First-principles data

We ran PBEsol+DMFT on ordered RuCl2.5I0.5 (Amm2) and found that its largest long-lived d-shell local moment in the paramagnetic state is 0.278 μ_B and its largest unscreened (instantaneous) d-shell local moment is 1.397 μ_B. When a (110)-oriented slab of FeGaV (about 10 Å thick, with indium in place of the outermost gallium) is calculated with PBEsol+DMFT, the largest long-lived d-shell local moment in the paramagnetic state is 0.530 μ_B, the largest unscreened (instantaneous) d-shell local moment is 1.911 μ_B and the quasiparticle mass renormalisation is 1.496.